DFT results

Calculations on cadmium pyrovanadate (Cd2V2O7) [C2/m] with r2SCAN meta-GGA yield a formation enthalpy of -2.17 eV per atom.
With DFT (PBEsol), we obtain for Au7Ag6 [R-3m] a formation enthalpy of 0.05 eV per atom.
With PET-MAD-S 1.6 (machine-learned potential), we obtain for BiInS3 [Pnma] a formation enthalpy of -0.64 eV per atom.
With TPSS, we obtain for SiC2N4 [Pn-3m] a formation enthalpy of -0.26 eV per atom.
With MACE-MPA-0 (machine-learned potential), we obtain for Ni2Cu3Al5 [Cm] a formation enthalpy of -0.37 eV per atom.
Calculations on CdSn4Te5 [I4/m] with DFT (PBEsol) yield a formation enthalpy of -0.28 eV per atom.
With MACE-MPA-0 (machine-learned potential), we obtain for Ca2ZnCdP2 [P2/m] a formation enthalpy of -0.70 eV per atom.
Calculations on NbFe2Te3 [P21/m] with DFT-LDA (remark: doubtful: it includes the strain energy of another functional's geometry) yield a formation enthalpy of -0.19 eV per atom.
Calculations on Hf3RhCo2Al3 [P-62m] with r2SCAN meta-GGA yield a formation enthalpy of -0.63 eV per atom.
Calculations on La2NiAu2 [C2/m] with r²SCAN+rVV10 yield a formation enthalpy of -0.69 eV per atom.
Calculations on Hf3CSb [Cmcm] with MS0 (remark: doubtful: it includes the strain energy of another functional's geometry) yield a formation enthalpy of -0.74 eV per atom.
Calculations on Zr2Ti4TaMoGe4 [I4mm] with TM (remark: doubtful: it includes the strain energy of another functional's geometry) yield a formation enthalpy of -0.63 eV per atom.
Calculations on HfTa2WC4 [P2/m] with DFT (PBEsol) yield a formation enthalpy of -0.59 eV per atom.
With r2SCAN meta-GGA, we obtain for MgCdTeSe [Cc] a formation enthalpy of -0.95 eV per atom.
Calculations on InAl6Sb7 [R3m] with WC (remark: doubtful: it includes the strain energy of another functional's geometry) yield a formation enthalpy of -0.12 eV per atom.
Calculations on Na6MgSn2 [C2/m] with DFT-LDA (remark: doubtful: it includes the strain energy of another functional's geometry) yield a formation enthalpy of -0.15 eV per atom.